Calculated properties

## Pu2Ba3NaO9 (Cm)
DFT (r2SCAN) results
mh* (∥ b): 11 m_e
mh* at 21° from [101]: 42 m_e

## BeLi2SiTe4 (I-4)
r²SCAN+rVV10 results
hole effective mass in the ab plane: 0.62 m_e
hole eff. mass (c direction): 0.41 m_e